Computed values

- Zn₄OTeS₂ (P4̄2m): SevenNet-0 (machine-learned potential) volume 20.2 A^3/atom
- lanthanum aluminum telluride LaAlTe₂ (Pm): LDA (remark: doubtful) hole effective mass mh* harmonically averaged over directions 0.123 m₀
- palladium platinum germanide PdPtGe₂ (Pmn2₁): PBEsol bulk modulus B0 155 GPa
- Ga5P3As2 (R3m): r²SCAN (remark: doubtful) electron effective mass 0.20 m₀